First-principles data

trigonal ordered Cd₀.₂₅Zn₀.₇₅S₀.₅Se₀.₅ (112̄0) (P3m1, no. 156), film thickness 4.0 Å by GGA-PBE -> CBM depth below vacuum 3.5 eV
hexagonal TiO (P6̄m2, no. 187) by MACE-MPA-0 (machine-learned potential) -> heat of formation -2.5 eV atom⁻¹; vs experimental value: TiO (α): formation enthalpy = -519 kJ/mol (298 K)
rhombohedral ordered InP₀.₂₅As₀.₇₅ (R3m, no. 160) by GGA-PBEsol -> unit-cell parameter a 4.271 Å, cell length c 41.81 Å
monoclinic ordered WS₁.₅Se₀.₅ (Cm, no. 8), ultrathin sheet, 1 ML by r²SCAN (remark: doubtful) -> VBM depth below vacuum 5.5 eV
rock salt RbH (Fm3̄m, no. 225), V_Rb× defect, H-rich limit, 32-atom supercell by MACE-MPA-0 (machine-learned potential) -> ΔEf 0.7 eV
delta3-MoN by LDA -> mean density of states in a window of roughly ±0.4 eV centred on EF 0.397 states/eV per atom
marcasite CrSb₂ (010), film thickness 10.1 Å by GGA-PBEsol -> work function Φ 4.6 eV
rhombohedral ordered Sn₀.₂Si₀.₈C (R3m, no. 160) by PET-OMat-S (machine-learned potential) -> bulk elastic modulus 179 GPa